First-principles data

When the (10-11) facet of Sm-Au-Cd compound SmAuCd (No. 189) is calculated with r2SCAN, the E_surf is 1.10 J/m^2.
When the (041) surface of La3Pt2Zn3 (Cmcm) is calculated with r2SCAN, the E_surf is 0.91 J/m^2.
We ran r2SCAN on the (111) surface of Pd5PbP (P4/mmm) and found that its E_surf is 1.18 J/m^2.
When CdIn4Sb4Se (11-4) (No. 8) is calculated with r2SCAN+rVV10, the E_surf is 0.53 J/m^2.